Computed values

Cu2GaSbS4 (space group Pmn21) by DFT-r2SCAN -> energy above hull 113 meV/atom, cohesive energy 3.53 eV/atom, density 4.47 g/cm³, formation energy with spin-orbit coupling -0.402 eV/atom
monoclinic WK2F6 (space group C2/m, monoclinic) by r2SCAN+U -> energy above hull 0.0 meV/atom, density 4.60 g/cm³